Computed values

## elementary step *Al(acac)(CH3)2 → *Al(CH3)2 + *acac on IrAl(110) (Al/Ir-terminated), acac: acetylacetonate
rev-vdW-DF2 results
remark: this method puts whole depositions too far uphill; a bond is so stretched that an adsorbate may be little more than its pieces
energy change of the surface reaction, each species adsorbed on its own: 0.63 eV

## TiSi(210) surface reaction CHNH* → CNH* + H* (Si-terminated slab, cell edges b < c < a)
harmonic transition-state theory on RPBE//rev-vdW-DF2 results
log10(k1/s⁻¹), forward step, T = 200 °C: 6.2
log10(k1/s⁻¹), forward step, T = 300 °C: 7.6
log10(k1/s⁻¹), forward step, T = 400 °C: 8.6
log10 of the backward rate constant in site⁻¹ s⁻¹ at 300 °C and unit coverages: 11.2

## one Sc atom on free-standing monolayer h-BN with a single B vacancy whose 3 rim atoms are replaced by O, where it lands
r2SCAN+rVV10 results
QTAIM charge of Sc: 1.33 e
μ_Sc (Hirshfeld): 0.80 μB
total magnetic moment: 1 μB
shortest Sc-O distance: 1.92 Å
shortest Sc-B distance: 2.35 Å

## amorphous Si2N2O (1.7 NH2/nm², 3.4 OH/nm², 3.4 NH/nm²), reaction N-H* + Ge2H6 → N-GeH3* + GeH4, 1.18 nm² surface unit cell
rev-vdW-DF2//r2SCAN+rVV10 results
remark: not checked against measurements; its edge-sharing tetrahedra may be unusually reactive; one patch of a glass that a learned potential made; the slab has a lower form
reaction energy with the products still adsorbed, referenced to the separated reactants: -0.06 eV
reaction energy including product desorption, relative to the separated reactants: 0.21 eV
E_des of the gaseous product: 0.27 eV

## CH3C(CH2)C(CH2)CH2/RuSi(110) (CsCl-type, Ru/Si-terminated)
rev-vdW-DF2 results
net adsorbate charge (Bader partitioning of the electron density): -0.75 e
ΔΦ upon adsorption (1 adsorbate per 0.97 nm²): -0.96 eV
maximum harmonic vibrational wavenumber of the adsorbate: 3131 cm-1

## aqueous cleavage of the Hf-N bond of Hf(NH2)3-NHHf(NH2)3 (a cluster model of a nitrogen-rich nitride of Hf) by OH⁻, microsolvated by 3 additional H2O, c(etchant) = 1 mol/L, bond hydrolysis
PBE0-D3(BJ)/SMD//B3LYP-D4 results
remark: this method missed its lab check; includes the metal's uptake of water; the metal may hold too few waters; forms with a further bridge, which can be much lower, were left out
free energy of the pre-reaction complex with respect to the isolated reactants at 25 °C: -247.7 kJ/mol
free energy change from the separate reactants to the Hf-N bond-breaking transition state at 25 °C: -202.2 kJ/mol
relative free energy of the product complex (PC) at 25 °C, with the sum of the isolated reactants set to zero: -266.9 kJ/mol

## free-standing α-Al2O3(11-20) slab (corundum, R-3c) with 6 cation layers, indices referred to a 4.8 × 4.8 × 13.0 Å cell, 1 O adsorbed as peroxide per 36 Å² surface cell on each side
r2SCAN+rVV10 results
remark: not checked against measurements
mean bond length of peroxide O bound to 2 cations (at the surface): 1.86 Å
mean Bader charge of peroxide O bound to 2 cations (at the surface): -0.96 e

## m-HfO2, substitutional Te impurity at the O site, charge 0, on the O site with 3 Hf at 2.04 to 2.14 Å, atom: Hf with 6 O at 2.02 to 2.38 Å and 1 Te at 2.58 Å, 2.6 Å from the defect
HSE06 ΔSCF on r2SCAN geometries results
remark: such values missed their lab check, which had only other elements; the frozen core may make Hf's shifts 10 to 20% too large
Hf 4f core-electron binding energy shift (ΔCEBE) relative to the pristine lattice: -0.50 eV

## a-InGaZnO (In:Ga:Zn = 1:1:2), Zn atom (bonded to 4 O; 3.92 Å from the defect) at an O vacancy (charge 0; the missing O was bonded to 1 In, 1 Ga and 2 Zn; nearest metals Zn at 1.6 Å, In at 1.9 Å, Zn at 2.3 Å, Ga at 2.5 Å and Zn at 3.2 Å)
r²SCAN results
remark: not checked against measurements; a learned potential made the glass; it may ionize in a larger cell; includes a lasting rearrangement of the glass; with the core hole its sign may differ
ΔEB(Zn 1s, initial state) with respect to the pristine-film Zn average: -0.32 eV
initial-state ΔBE(Zn 1s) vs. the same atom without the defect: 0.01 eV

## reaction of H3PO4 with Al(OH)2(H2O)–SbH2 (model compound for AlSb) that cleaves the Al–Sb linkage in aqueous solution, 1 M etchant, 3 more waters treated explicitly, bond from the metal to the incoming group forms first
PBE0-D3(BJ)/SMD//B3LYP-D4 results
remark: this method missed its lab check; the metal has fewer neighbors than in many solids, so may react far more easily than its film; the metal may hold too few waters; ωB97M-V's barriers on metals are below measured ones
ΔG‡ at 25 °C (maximum rise in G from the reactants or any prior minimum): 39.7 kJ/mol
log10 k (Eyring, per bond, k in s⁻¹, 25 °C, 1 M etchant): 5.8

## gas-phase ion-pair dissociation e⁻ + CrO2I2 → CrO2I⁻ + I⁺ + e⁻
ωB97M-V//ωB97X-D3(BJ) results
remark: not checked against measurements; unsure, as CCSD(T) disagrees; the double hybrid and the other functionals disagree; includes a large, rough spin-orbit shift
thermochemical onset at 0 K: 7.99 eV

## TaNiGe (Pnma, orthorhombic), r2SCAN-optimized geometry with lattice parameters b < a < c
HSE06 + Boltzmann transport with a constant mean free path results
remark: the same calculation in r2SCAN missed its lab check
apparent carrier concentration from the magnitude of the mean Hall coefficient at 295 K: 2.29 ×10²² cm⁻³
μH/λ at 295 K (mean free path λ in nm): 1.37 cm² V⁻¹ s⁻¹

## gas-phase reaction SiH4 → SiH2 + H2
ωB97M-V//PBE0-D3(BJ) results
ΔH_298K for the reaction: 235.3 kJ/mol
ΔGr at 298 K and 1 bar: 196 kJ/mol
ΔGr at 500 K and 1 bar: 168 kJ/mol
ΔGr at 700 K and 1 bar: 139 kJ/mol

## 4H-SiC, defect pair of the O interstitial and a substitutional B impurity at the C site, 4H polytype, charge +1, Cs symmetry, local vibrational mode: the 2nd highest of 4, an asymmetric Si-B-Si stretch
r²SCAN results
fraction of the mode's kinetic energy localized on the defect's B atom: 0.75
higher of the kinetic energy distribution (KED) fractions for the 2 silicon atoms 1.89 Å from the defect's boron: 0.11
fraction of the mode's kinetic energy on a Si atom 1.89 Å from the defect's B atom (smaller fraction of 2 such atoms): 0.11
tilt of the defect B atom's oscillation direction away from the c-axis: 90 degrees

## anatase-phase TiO2 with 2 Al substituted for Ti and 2 Li inserted interstitially in a cell of 8 formula units, most stable configuration found, cell and ions fully relaxed, P-4m2 symmetry, ideal anatase axes (a ≤ b)
LDA results
remark: the same calculation in PBEsol on the r2SCAN+rVV10 structure missed its lab check
ion-clamped dielectric constant in the a direction: 6.10
high-frequency dielectric constant along b: 6.10
ε∞ along c: 5.21

## perovskite-type GdScO3, relaxed to zero stress, Pnma symmetry, referred to the pseudocubic cell with a ≤ b ≤ c
LDA results
remark: not checked against measurements
average bond angle at the anions bridging octahedra: 141.2 degrees
largest departure of a unit-cell angle from 90°: 3.0 degrees